First-principles data

crystal & space group & system & functional & calculated band gap [eV] \\
\hline
gamma-Cu$_{9}$In$_{4}$ & - & pressure: 10 GPa & r²SCAN & 0.00 \\
CsVCl6 & R-3m & - & HSE06 & 1.93 \\
Ba2MgSeO6 & Fm-3m & - & sX-LDA & 2.51 \\
Sc2Fe4SiGeC2 & Amm2 & - & PBEsol & 0.00 \\
RuCu3Al3 & R3m & - & HSE06 & 0.00 \\
C20H10N4O2 & P-1 & at 4 GPa & M08-SO & 3.99 \\
Nb$_{2}$Ni & No. 69 & atomic ordering with Fmmm symmetry & HSE06 & 0.00 \\
BaMgTe$_{2}$ & No. 123 & - & TPSSh & 0.52 \\